DFT results

Q: What does HSE06 on r2SCAN geometries give for an O atom (bonded to 2 In and 1 Ga; 3.82 Å from the defect) at an O vacancy holding one H (charge -1; as H on metal; the missing O was bonded to 2 In and 2 Zn; nearest metals In at 1.5 Å, In at 2.1 Å, Zn at 2.5 Å, Zn at 2.6 Å and Ga at 3.9 Å) in amorphous InGaZnO4 of low density (5.24 g/cm³) (remark: such values missed their lab check; a learned potential made the glass; metals trap two of the electrons, and in HSE06 such forms are almost never as stable as charge +1)?
A: The ¹⁷O quadrupolar coupling constant C_Q is 4.99 MHz.